{"formula": "sandwich of non-crystalline HfO₂ between TiN(001) slabs (oxygen content raised by 5.2 atoms per nm²)", "case": "Ti atom (bonded to 2 O at 1.91 to 1.94 Å and 5 N at 2.11 to 2.62 Å; 0.4 Å outside the electrode's outer plane) in a stack", "xc": "r2SCAN", "remark": "one small model of the interface; the stack has a lower, rebuilt form", "Bader atomic charge Q_B(Ti) in the electronic ground state [e]": 2.09}
{"formula": "Ru_1 on Rh(110)", "xc": "transition-state theory on PBEsol", "remark": "the same calculation in r2SCAN+rVV10 missed its lab check on barriers; functionals disagree on its spin", "single-path hopping rate in the second most favorable direction at 25 °C [s⁻¹]": 1.3e-18, "single-path hopping rate in the second most favorable direction at 100 °C [s⁻¹]": 1.4e-12, "single-path hopping rate in the second most favorable direction at 250 °C [s⁻¹]": 1.1e-05, "single-path hopping rate in the second most favorable direction at 400 °C [s⁻¹]": 0.072}
{"formula": "elementary step HCOOH* + * → CHOH* + O* on Mo(111)", "xc": "r2SCAN+rVV10//rev-vdW-DF2", "remark": "the same calculation in rev-vdW-DF2 missed its lab check", "activation energy from the adsorbed reactant [eV]": 0.77, "E_TS − E(gas-phase reactant) [eV]": -1.20}
{"formula": "hexagonal boron nitride", "case": "Niᵢ center", "xc": "HSE06", "remark": "a lower state may be missing; less sure for a partly filled d or f shell; the host's gap may be too narrow; this method missed its lab check", "double donor level (+2/+1) above E_v [eV]": 0.75, "double donor level (+2/+1) below E_c [eV]": 4.77, "donor level (+1/0) above E_v [eV]": 2.99, "donor level (+1/0) below E_c [eV]": 2.52}